DFT results

Compound, Case, Functional, Remark, Result
oxygen interstitial (O_i) in amorphous In-Ga oxide with In:Ga = 3:1, "site relaxing to an O–O peroxide dimer in the 0 charge state, with neighbors Ga at 1.95 Å and In at 2.22 Å on one end, Ga at 1.93 Å and In at 2.33 Å on the other", r²SCAN, "a learned potential made the glass; not checked against measurements, and a related check on crystals missed; a single hole may be bound too weakly; one site in one model", acceptor level (−/0) below Ec 0.31 eV; double acceptor level (2−/−) below Ec 0.54 eV; acceptor ionization energy (−/0) 0.97 eV; double acceptor level (2−/−) above Ev 0.74 eV
an O vacancy in amorphous Ga-Zn oxide (Ga:Zn = 5:1), 174-atom sample no. 4, HSE, a learned potential made the glass; not checked against measurements; the RPA puts such levels lower in energy, energy separation EC − ET for the +2/0 transition between the lowest-energy sites of the two charge states 0.69 eV